DFT results

TlMnCl4 (space group Cccm) was studied in r²SCAN+U+rVV10 shifted to the HSE06 gap, where its static refractive index n(0) equals 1.81, its high-frequency relative permittivity equals 3.26, its n(589 nm) equals 1.76, its Δn (long-wavelength limit) equals 0.142, its birefringence at 589 nm equals 0.158 and its direct optical absorption onset E_onset at 1 μm⁻¹ equals 1.77 eV.